Simulation summary

At the DFT (r2SCAN) level, an antiperovskite Sc$_3$InN(210) slab [Pm$\bar{3}$m, no. 221] shows a surface energy of 1.85 J/m2.
At the DFT (r2SCAN) level, the (20-23) surface of TaReP2 [P-6m2] shows a surface energy of 1.66 J/m2.
At the DFT (r2SCAN) level, a Mg$_4$Zr$_{13}$O$_{30}$(120) slab [P$\bar{1}$, no. 2] shows a surface energy of 1.15 J/m2.
At the DFT-PBEsol level, an Y$_2$ZnAs$_4$(113) slab [P$\bar{4}$m2, no. 115] shows a surface energy of 0.94 J/m2.
At the DFT (r2SCAN) level, a MgBeSi$_2$As$_4$(102) slab [I$\bar{4}$, no. 82] shows a surface energy of 0.81 J/m2.
At the DFT (r2SCAN) level, a ScV$_2$MoC$_3$H(010) slab [C2/m, no. 12] shows a surface energy of 1.83 J/m2.
According to r2SCAN+rVV10, an ordered K$_2$SnSbBr$_{0.5}$Cl$_{0.5}$(10$\bar{1}$7) slab [R3m, no. 160] (remark: may be polar) has a surface energy of 0.44 J/m2.
At the DFT (r2SCAN) level, the (001) surface of SrV$_2$O$_6$ (strontium metavanadate) [Pnma, no. 62] shows a surface energy of 0.54 J/m2.
At the DFT (r2SCAN) level, a Bi$_3$S$_4$Cl(20$\bar{1}$) slab [C2/m, no. 12] shows a surface energy of 0.16 J/m2.
At the DFT-PBEsol level, an ordered MgHf$_{0.5}$Zr$_{1.5}$N$_3$(131) slab [C2/m, no. 12] shows a surface energy of 1.39 J/m2.
At the r2SCAN+rVV10 level, a MgBeSe$_2$(103) slab [I$\bar{4}$2d, no. 122] shows a surface energy of 0.78 J/m2.
According to DFT (r2SCAN), a Hf$_5$Ge$_3$N(10$\bar{1}$0) slab [P6$_3$/mcm, no. 193] has a surface energy of 1.92 J/m2.